{"formula": "Cu", "sg": "Fm-3m, no. 225", "case": "Co_Cu–Co_Cu defect pair, 108-site cell, d = 3.58 Å (sites 3.57 Å apart), 4 host neighbours in common, FM-aligned moments", "xc": "DFT (r2SCAN)", "relaxation volume change ΔV_rel on pairing [Å^3]": -0.1, "greatest distance moved by a host atom [Å]": 0.01, "QTAIM atomic charge q(Co) [e]": 0.20, "shortest Co-Cu interatomic distance [Å]": 2.53, "Co off-site displacement [Å]": 0.01}
{"formula": "Mo", "sg": "Im-3m", "case": "Si-F pair (Si on Mo's site and F off-centre on a vacant Mo site), 108-site supercell, 3.34 Å apart, on lattice sites 2.73 Å apart, sharing 1 host neighbour, F beside 5 Mo", "xc": "DFT (r2SCAN)", "relaxation volume change ΔV_rel on pairing [Å^3]": 0.2, "greatest distance moved by a host atom [Å]": 0.10, "QTAIM atomic charge q(Si) [e]": -0.54, "shortest Si-Mo interatomic distance [Å]": 2.70, "Si off-site displacement [Å]": 0.09, "QTAIM atomic charge q(F) [e]": -0.80}